DFT results

Formula & Space group & Method & Intrinsic S at T = 900 K (DOS scattering model) [μV K⁻¹] \\
\hline
SrYAgSeS2 & Cmcm, #63 & r2SCAN + SOC & -532 \\